Calculated properties

- a free-standing (100) film of 6 cation layers cut from polar orthorhombic (Pca21) HfO2, polar axis c, 1×2 cell, bare, doped with 1 Nb for Hf and 1 N for O per 51 Å² cell, dopants in the middle layers: r2SCAN+rVV10 (remark: not checked against measurements; the doped film is only metastable) shortest distance from Nb to N 1.92 Å, mean change in the bond vectors far from the dopants 0.02 Å